Simulation summary

V₃Cr₂Ru (space group P4/mmm), (101) facet, film thickness 8.3 Å | PBEsol | DOS near EF (about ±0.2 eV) 0.918 states/eV per atom
Ba₃Hf₂MnO₉ (space group P3̄m1), neutral interstitial Li atom, calculated in a cell of 30 atoms | PBEsol | cell spin magnetic moment 5 μB | maximum local spin moment 2.128 μB
Zr₂NbAg (space group P4/mmm), (110) facet, film thickness 4.8 Å | r2SCAN+D3(BJ) | surface energy γ 1.95 J/m²
Zr2IrPtSi2 (space group Pmn21), neutral Pt-on-Si antisite (next to 3 Ir, 1 Pt and 5 Zr), 24-atom cell, from the pure elements | r2SCAN+rVV10 | ΔEf 1.67 eV
Mg₃Rh₂Zn₄ (space group C2/m), (100) facet, film thickness 8.3 Å | PBEsol | DOS near EF (about ±0.2 eV) 0.343 states/eV per atom
CaAg₃Ga₃ (space group P2₁/m) | r2SCAN | heat of formation -0.23 eV per atom
CsKTeSe (space group P3m1) | TASK | hole effective mass (harmonic mean over directions) 2.569 m_e
InAlPSb (space group Cc), Sn substitutional on Sb, substituted fraction x = 1/8 | r2SCAN (remark: doubtful: the moment doesn't fit the electron count, so bands are partly filled on this k-mesh) | cell spin magnetic moment 0.833 μB | maximum local spin moment 0.137 μB
Co3Ni4 (space group I4/mmm) | PET-OMat-S (machine-learned potential) | bulk modulus K 187 GPa
TaFeTe₂ (space group P3m1), 2D form, layer count 2 | rVV10 | DOS near EF (about ±0.2 eV) 0.496 states/eV per atom | DOS spin polarization near EF -66.29 % | maximum local spin moment 0.993 μB
ScRh₃B₄ (space group P6₃/m), neutral Rh vacancy, calculated in a cell of 32 atoms | r2SCAN | average displacement of first-nearest-neighbor atoms away from the defect site -0.004 Å | maximum host-atom displacement 0.271 Å
PtTeSe4, sheet | LDA | electron affinity χ 4.79 eV
Hf₂Nb₂C₃ (space group C2/m) | PET-OMat-S (machine-learned potential) | volume per atom 13.6 Å^3/atom
K₂NaAg₃C₆N₆ (space group P3̄1m), neutral antisite Na on the Ag sublattice, calculated in a cell of 36 atoms | DD-RSH-CAM | calculated width of the largest electronic gap close to EF 6.013 eV | calculated energy separation between the highest filled and lowest empty states 6.013 eV
Ge₂Sb₄SeTe₇ (space group Pm), I substitutional on Te (site 2 of 7), substituted fraction x = 1/14 | mBEEF (remark: doubtful: it includes the strain energy of another functional's geometry) | substitutional energy 0.38 eV
MgSn3 (space group I4/mmm), neutral Sn vacancy (site 2 of 2), 32-atom cell, Mg-rich | PBEsol | ΔEf 0.38 eV
ZrTiSe₂Te₂, 2D form | PBEsol | cell length a 3.649 Å | lattice parameter b 6.374 Å | thickness t measured between outermost atomic centres 3.648 Å
KRbSn₂S₃ (space group R3̄m) | MACE-MPA-0 (machine-learned potential) | c44 3.37 GPa | maximum phonon frequency at Γ (simulation cell) 340.8 cm^-1 | polycrystalline Poisson's ratio ν (Hill average) 0.324 | polycrystalline P-wave velocity 3.049 km/s | S-wave velocity of the polycrystalline material 1.556 km/s | Debye temperature ΘD from the average sound velocity 156.1 K
YCu₂Si₂, thin film exposing the (100) face, roughly 8 Å in thickness, outermost Cu sites occupied by Ni | HSE06 | workfunction 4.25 eV
Sc₂ZrPd₃ (space group P4/mmm), (110) facet, film thickness 4.6 Å | r2SCAN | workfunction 3.52 eV
Ti₆AuAs₂ (space group P31m), neutral Ti vacancy (6-fold site), calculated in a cell of 27 atoms | mBEEF | DOS near EF (about ±0.4 eV) 0.860 states/eV per atom
TaIr2, (010) film, about 12 Å thick | PBEsol | DOS near EF (about ±0.2 eV) 0.637 states/eV per atom
Zr2AuGe2 (space group P4/mbm), (100) surface, 6.8 Å film | r2SCAN+SOC | DOS near EF (about ±0.2 eV) 0.734 states/eV per atom
Zn₅SSe₃Te (space group R3m) | PBEsol | calculated energy gap 0.33 eV
In₃BiSe (space group P2₁/m) | PBEsol | calculated energy gap 0.00 eV
Ta₃TiVC₅ (space group I4mm), (110) facet, film thickness 8.7 Å | r2SCAN | mean nearest-neighbor separation 2.089 Å | film thickness (nucleus to nucleus) 6.729 Å | shortest interatomic distance d_min 1.926 Å
YPtP (space group P-6m2), Sc substituting for Y, 1 in 12 | rMS-RPBEl | DOS near EF (about ±0.4 eV) 0.370 states/eV per atom
L10 NiFe (space group P4/mmm), Ge substituting for Ni, 25% Ge | HSE06 | DOS near EF (about ±0.4 eV) 0.363 states/eV per atom | DOS spin polarization near EF -37.77 % | cell spin magnetic moment 13.74 μB | maximum local spin moment 3.183 μB
AcCN₂F (space group P2₁/m), (010) facet, film thickness 12.3 Å | r2SCAN | surface energy γ 0.75 J/m²
La₂Rh₃ZnSi₄ (space group P4̄m2), neutral Zn vacancy, vs. pure elements, 40 atoms/cell | SevenNet-0 (machine-learned potential) | ΔEf 0.72 eV
Co₄PtNi₈ (space group C2/m), (100) facet, film thickness 11.7 Å | PBEsol | workfunction 4.58 eV
Ta₂Nb₅ (space group C2/m), Ti substitutional on Nb (next to 9 Nb and 5 Ta), substituted fraction x = 1/20 | HSE06 | DOS near EF (about ±0.4 eV) 1.079 states/eV per atom